{"formula": "N(CH3)3(ads) on Rh(111)", "xc": "rev-vdW-DF2", "shortest bond from adsorbate N to surface Rh [Å]": 2.23, "C-N bond length within the adsorbate [Å]": 1.48}